First-principles data

* 4H-SiC, Si self-interstitial, 4H host, defect charge +2: r2SCAN meta-GGA (remark: such values missed their lab check) C 1s binding-energy shift from the defect-free crystal in the initial-state approximation (average of 3 atoms 1.9 Å from the defect center) 2.25 eV, C 1s binding-energy shift from the defect-free crystal in the initial-state approximation (average of 3 atoms 2.7 Å from the defect center) 0.84 eV, C 1s binding-energy shift from the defect-free crystal in the initial-state approximation (average of 3 atoms 3.6 Å from the defect center) 0.96 eV
* diamond (C), pair made of Al on a lattice site and N on a lattice site, defect charge of 0: r2SCAN meta-GGA (remark: such values missed their lab check) C 1s binding-energy shift from the defect-free crystal in the initial-state approximation (average of 3 atoms 1.9 Å from the defect center) 1.41 eV, C 1s binding-energy shift from the defect-free crystal in the initial-state approximation (average of 3 atoms 2.2 Å from the defect center) -2.35 eV, C 1s binding-energy shift from the defect-free crystal in the initial-state approximation (average of 6 atoms 2.6 Å from the defect center) 0.32 eV, C 1s binding-energy shift from the defect-free crystal in the initial-state approximation (average of 3 atoms 3.1 Å from the defect center) 0.25 eV